First-principles data

a Ru4Pb3CaO14(0001) slab (space group R-3m, no. 166) was studied in r2SCAN, where its surface energy per unit area equals 1.1 J m⁻².